r²SCAN+rVV10 gives the reaction [CH3O3S]* + HfCp(NMe2)3 → NMe2* + [CH3O3S]Hf(C5H5)(NMe2)2 (HfCp(NMe2)3 = (cyclopentadienyl)tris(dimethylamido)hafnium) at a full inhibitor layer of methanesulfonic acid (bound by MeSO3H + OH* → CH3SO3* + H2O; 3.4 per nm²), less one molecule per cell, on amorphous SiO2 with 4.1 OH per nm² (1.45 nm² cell) (remark: not checked against measurements; one patch of a glass that a learned potential made; the slab has a lower form) a transition-state energy (relative to the separated reactants) of -0.10 eV, an activation barrier (from the adsorbed state) of 0.66 eV, a reaction energy (from the separated reactants to the adsorbed products) of -1.30 eV and a reaction energy (from the separated reactants to the separated products) of -0.72 eV.